First-principles data

PBEsol run on ScTaO4 (I4_1/a, #88), under 20 GPa finished: computed smallest direct gap = 3.877 eV
r2SCAN run on AlGaS2Se (Cmc2_1, #36) finished: hole mass (harmonic mean over directions) = 0.816 m_e
PBEsol run on Fe5Cu3 (R-3m) finished: density = 8.720 g/cm³, mean distance to the nearest neighbour = 2.498 Å, lattice constant a = 4.997 Å, lattice constant c = 12.41 Å, mean distance from the Fe site to its 12 nearest neighbours = 2.510 Å
r2SCAN run on LiAg2Cl3 (Cmcm, #63) finished: hole mass (harmonic mean over directions) = 0.727 m_e, median energy of the optical transitions = 8.762 eV, energy relative to the I4/mmm order = -5.090 meV/atom
HSE06 run on Al5GaNP3As2 (Pm, #6) finished: volume = 19.2 Å³/atom
PBEsol run on TaCrW2C3 (R3m, #160), under 6 GPa finished: density of states within about 0.2 eV of the Fermi level = 0.531 states/eV per atom
rVV10 run on Cd3LaZr2 (P4/mmm, #123) finished: volume = 24.2 Å³/atom
PBEsol run on NbV4Co5 (P4/mmm, #123) finished: density of states within about 0.2 eV of the Fermi level = 1.154 states/eV per atom